When Te4O9 (R-3, No. 148) is calculated with diffusion Monte Carlo on cohesion (with LDA's fixed nodes, against r2SCAN+rVV10), the cohesive energy correction ΔE_coh from diffusion quantum Monte Carlo is -0.37 eV per atom.

When Mg3Na2F8 (C2/m, No. 12) is calculated with diffusion Monte Carlo on cohesion (with LDA's fixed nodes, against r2SCAN), the cohesive energy correction ΔE_coh from diffusion quantum Monte Carlo is -0.03 eV per atom.

When CsNaB10O14(OH)4 (Pc) is calculated with diffusion Monte Carlo on cohesion (with LDA's fixed nodes, against r2SCAN), the cohesive energy correction ΔE_coh from diffusion quantum Monte Carlo is -0.01 eV per atom.

When Mg2BaP2 (P-3m1, No. 164) is calculated with diffusion Monte Carlo on cohesion (with LDA's fixed nodes, against r2SCAN+rVV10), the cohesive energy correction ΔE_coh from diffusion quantum Monte Carlo is -0.26 eV per atom.

When MgB4 (Pnma) is calculated with diffusion Monte Carlo on cohesion (with LDA's fixed nodes, against r2SCAN), the cohesive energy correction ΔE_coh from diffusion quantum Monte Carlo is -0.21 eV per atom.

We ran diffusion Monte Carlo on cohesion (with LDA's fixed nodes, against r2SCAN) on MgSrBaSi2O7 (P21, No. 4) and found that its cohesive energy correction ΔE_coh from diffusion quantum Monte Carlo is -0.01 eV per atom.

When AlSiCN (P3m1, No. 156) is calculated with diffusion Monte Carlo on cohesion (with LDA's fixed nodes, against r2SCAN), the cohesive energy correction ΔE_coh from diffusion quantum Monte Carlo is 0.04 eV per atom.

When Mg3Al2Se6 (R3) is calculated with diffusion Monte Carlo on cohesion (with LDA's fixed nodes, against r2SCAN), the cohesive energy correction ΔE_coh from diffusion quantum Monte Carlo is 0.03 eV per atom.

When BaCa(CO3)2 (P21/m) is calculated with diffusion Monte Carlo on cohesion (with LDA's fixed nodes, against r2SCAN), the cohesive energy correction ΔE_coh from diffusion quantum Monte Carlo is -0.08 eV per atom.

We ran diffusion Monte Carlo on cohesion (with LDA's fixed nodes, against r2SCAN+rVV10) on rhombohedral Al4C3 and found that its cohesive energy correction ΔE_coh from diffusion quantum Monte Carlo is -0.17 eV per atom.

When Sr2Se3 (P-1) is calculated with diffusion Monte Carlo on cohesion (with LDA's fixed nodes, against r2SCAN+rVV10), the cohesive energy correction ΔE_coh from diffusion quantum Monte Carlo is -0.17 eV per atom.

We ran diffusion Monte Carlo on cohesion (with LDA's fixed nodes, against r2SCAN+rVV10) on (ClOF2)(PF6) (Pna21) and found that its cohesive energy correction ΔE_coh from diffusion quantum Monte Carlo is -0.21 eV per atom.

When BaLi2SiS4 (I-42m, No. 121) is calculated with diffusion Monte Carlo on cohesion (with LDA's fixed nodes, against r2SCAN), the cohesive energy correction ΔE_coh from diffusion quantum Monte Carlo is 0.05 eV per atom.

We ran diffusion Monte Carlo on cohesion (with LDA's fixed nodes, against r2SCAN) on Si(CN2)2 (Pn-3m) and found that its cohesive energy correction ΔE_coh from diffusion quantum Monte Carlo is -0.04 eV per atom.

We ran diffusion Monte Carlo on cohesion (with LDA's fixed nodes, against r2SCAN+rVV10) on AlNaTe2 (I4/mcm, No. 140) and found that its cohesive energy correction ΔE_coh from diffusion quantum Monte Carlo is -0.08 eV per atom.

When MgSrP2O7 (P21/c, No. 14) is calculated with diffusion Monte Carlo on cohesion (with LDA's fixed nodes, against r2SCAN), the cohesive energy correction ΔE_coh from diffusion quantum Monte Carlo is -0.02 eV per atom.

We ran diffusion Monte Carlo on cohesion (with LDA's fixed nodes, against r2SCAN) on stillwellite-type BaBAsO5 and found that its cohesive energy correction ΔE_coh from diffusion quantum Monte Carlo is 0.00 eV per atom.

When AlRbF4 (P4/mbm, No. 127) is calculated with diffusion Monte Carlo on cohesion (with LDA's fixed nodes, against r2SCAN), the cohesive energy correction ΔE_coh from diffusion quantum Monte Carlo is 0.07 eV per atom.

When Na2H4Te2O7 (P-1) is calculated with diffusion Monte Carlo on cohesion (with LDA's fixed nodes, against r2SCAN), the cohesive energy correction ΔE_coh from diffusion quantum Monte Carlo is -0.12 eV per atom.

When ilmenite NaSbO3 (R-3) is calculated with diffusion Monte Carlo on cohesion (with LDA's fixed nodes, against r2SCAN), the cohesive energy correction ΔE_coh from diffusion quantum Monte Carlo is 0.09 eV per atom.

When Cd2BaP2 (P-3m1, No. 164) is calculated with diffusion Monte Carlo on cohesion (with LDA's fixed nodes, against r2SCAN+rVV10), the cohesive energy correction ΔE_coh from diffusion quantum Monte Carlo is -0.22 eV per atom.

We ran diffusion Monte Carlo on cohesion (with LDA's fixed nodes, against r2SCAN) on BaCl2O6 (Fdd2, No. 43) and found that its cohesive energy correction ΔE_coh from diffusion quantum Monte Carlo is -0.28 eV per atom.

We ran diffusion Monte Carlo on cohesion (with LDA's fixed nodes, against r2SCAN+rVV10) on oldhamite (CaS) and found that its cohesive energy correction ΔE_coh from diffusion quantum Monte Carlo is -0.29 eV per atom.

We ran diffusion Monte Carlo on cohesion (with LDA's fixed nodes, against r2SCAN) on KCs2SbBr6 (Fm-3m, No. 225) and found that its cohesive energy correction ΔE_coh from diffusion quantum Monte Carlo is 0.04 eV per atom.

When Na2Te2O7 (Imma, No. 74) is calculated with diffusion Monte Carlo on cohesion (with LDA's fixed nodes, against r2SCAN), the cohesive energy correction ΔE_coh from diffusion quantum Monte Carlo is -0.27 eV per atom.

We ran diffusion Monte Carlo on cohesion (with LDA's fixed nodes, against r2SCAN) on AlCa3Na3As4 (P63mc, No. 186) and found that its cohesive energy correction ΔE_coh from diffusion quantum Monte Carlo is -0.07 eV per atom.

We ran diffusion Monte Carlo on cohesion (with LDA's fixed nodes, against r2SCAN) on two-layer pseudowollastonite (CaSiO3) and found that its cohesive energy correction ΔE_coh from diffusion quantum Monte Carlo is -0.02 eV per atom.

We ran diffusion Monte Carlo on cohesion (with LDA's fixed nodes, against r2SCAN) on Cs2B12I12 (R-3) and found that its cohesive energy correction ΔE_coh from diffusion quantum Monte Carlo is -0.04 eV per atom.

When CsBaPS4 (Pnma) is calculated with diffusion Monte Carlo on cohesion (with LDA's fixed nodes, against r2SCAN), the cohesive energy correction ΔE_coh from diffusion quantum Monte Carlo is 0.01 eV per atom.

We ran diffusion Monte Carlo on cohesion (with LDA's fixed nodes, against r2SCAN) on Al2BeSiN4 (I-42m, No. 121) and found that its cohesive energy correction ΔE_coh from diffusion quantum Monte Carlo is -0.02 eV per atom.

We ran diffusion Monte Carlo on cohesion (with LDA's fixed nodes, against r2SCAN) on BaSiO3 (P212121, No. 19) and found that its cohesive energy correction ΔE_coh from diffusion quantum Monte Carlo is -0.02 eV per atom.

We ran diffusion Monte Carlo on cohesion (with LDA's fixed nodes, against r2SCAN) on Rb2TeBr6 (I4/m, No. 87) and found that its cohesive energy correction ΔE_coh from diffusion quantum Monte Carlo is -0.02 eV per atom.